First-principles data

When an O atom (bonded to 2 In and 1 Ga; 3.67 Å from the defect) at an O vacancy (charge 0; the missing O was bonded to 2 Ga and 1 Zn; nearest metals Ga at 1.6 Å, Ga at 1.7 Å, Zn at 2.7 Å, Ga at 3.4 Å and Zn at 3.5 Å) in a-InGaZnO (In:Ga:Zn = 2:3:1) is calculated with DFT-r2SCAN (remark: such values missed their lab check; a learned potential made the glass), the quadrupole coupling C_Q of ¹⁷O is 5.09 MHz and the field-gradient asymmetry η is 0.33.

When the band of the antisymmetric C-H stretch of CH3 bonded to N (the lower in wavenumber of 2 such; 2 modes per cell) at the reacting site after the step SiMe3(NMe2) → SiMe3* + NMe2* on siloxane-terminated α-quartz SiO$_2$(0001) (cell area 1.4 nm²) is calculated with rev-vdW-DF2 (remark: not checked against measurements; the product may have lower forms), the infrared intensity (per cell, field normal to the surface) is 17 km/mol.

We ran LAK on r2SCAN geometries on a Ga atom (bonded to 5 O at 1.83 to 2.22 Å) in amorphous Ga-Zn-O with Ga:Zn = 1:1 (defect-free, melt-quenched sample 7) (remark: such values missed their lab check; a learned potential made the glass) and found that its quadrupole coupling C_Q of ⁷¹Ga is 23.3 MHz.

When an O atom (neighbours Zn at 2.04 Å (which has 4 O), In at 2.07 Å (6 O), In at 2.24 Å (5 O), In at 2.29 Å (5 O); 2.71 Å from the defect) at an O vacancy (charge 0; the missing O was bonded to 3 In; nearest metals In at 1.3 Å, In at 1.9 Å, In at 2.6 Å, In at 3.6 Å and Zn at 3.8 Å) in a-InGaZnO (In:Ga:Zn = 3:1:2) (broadening of 1 eV, energy axis shifted so the ZnO peak matches experiment) is calculated with r2SCAN with a full core hole (remark: not checked against measurements; a learned potential made the glass), the peak cross-section of the O K-edge absorption (1st of 3 peaks) is 0.82 Mb, the peak cross-section of the O K-edge absorption (2nd of 3 peaks) is 0.88 Mb and the peak cross-section of the O K-edge absorption (3rd of 3 peaks) is 0.46 Mb.

When the breaking of the Zn-Se bond in a cluster model of ZnSe, Zn(OH)(H$_2$O)$_2$-SeH, on reaction with HF in the aqueous phase (plus 3 explicit H2O, etchant conc. 1 M, route beginning with attachment of the incoming group to the metal) is calculated with ωB97M-V/SMD//B3LYP-D4 (remark: this method missed its lab check; the change with temperature is unreliable; the metal has fewer neighbors than in many solids, so may react far more easily than its film; the metal may hold too few waters; ωB97M-V's barriers on metals are below measured ones), the Gibbs energy barrier at 80 °C (largest rise from the reactants or any minimum reached first) is 60.1 kJ/mol and the log10 of the Eyring rate per bond in s⁻¹ (80 °C, 1 mol/L of etchant) is 4.0.

When loss of one H from SiHOC(CH$_3$)(CHC(CH$_3$)(O))* to form SiOC(CH$_3$)(CHC(CH$_3$)(O))* and H* on mixed Co/Si-terminated CoSi$_2$(110) is calculated with r2SCAN+rVV10//rev-vdW-DF2 (remark: not checked against measurements), the reaction energy (each species adsorbed separately) is 0.31 eV.

When the polar Pca2₁ phase of Hf$_{0.5}$Zr$_{0.5}$O$_2$ with 6.25 cat.% Sn (film orientation (111), -2% biaxial strain, Hf$_{15}$Zr$_{15}$Sn$_2$O$_{64}$ simulation cell, one quasi-random structure) is calculated with r2SCAN+rVV10, the density is 8.423 g/cm³ and the effective polar phonon frequency is 324 cm-1.

We ran rev-vdW-DF2 on SiH$_2$Cl$_2$ adsorbed on Si-terminated MnP-structured RhSi(011) (b < a < c) precovered with 10.1 F nm⁻² (surface cell area 1.58 nm²) (remark: this method missed its lab check on clean surfaces; the surface itself rearranges; the layer rearranges into a lower form than its reference; the layer has a lower arrangement that the search missed; may include a further rebuilding of the surface) and found that its adsorption energy (negative if bound) is -0.43 eV.

When the etch reaction 1/2 Cu2O(s) + HCl(g) + 2 PMe3(g) → CuCl(PMe3)2(g) + 0.5 H2O(g) of bulk solid Cu$_2$O in Pn-3m is calculated with RPBE//r2SCAN+rVV10 (remark: only r2SCAN+rVV10 has a lab check's verdict), the overall reaction energy per atom removed is -1.62 eV.

When Sc dissolved in orthorhombic MoN in Pnma, #62 (rich limits from the elemental reference phases or the onset of spontaneous vacancy formation, neglecting secondary compound phases) is calculated with DFT-r2SCAN (remark: this method missed its lab check; the perfect host can distort, which makes this less sure; this route is in doubt), the equilibrium activation energy of diffusion by Mo vacancies, from its most stable site (Mo-rich) is 3.56 eV and the equilibrium activation energy of diffusion by Mo vacancies, from its most stable site (N-rich) is 2.53 eV.

When an Au dopant on a B site in monoclinic Al$_7$BN$_8$ in Cm, #8 (ordered compound, μ$_i$ set to the pure elements) is calculated with DFT-HSE06 (remark: a lower state may be missing; not checked against measurements), the formation energy with Fermi level at valence band top (charge +1) is 4.65 eV and the formation energy with Fermi level at valence band top (charge 0) is 5.38 eV.

When SiH$_2$I* on Co/Si-terminated CoSi(100) bearing 1.3 pre-adsorbed N,N′-diisopropylacetamidinate (iPr-amd) ligands per nm² (1.56 nm² cell, iPr-amd: N,N'-diisopropylacetamidinate) is calculated with rev-vdW-DF2 (remark: this method missed its lab check on clean surfaces), the formation energy (against SiH4(g), HI(g) and H2(g)) is -2.84 eV.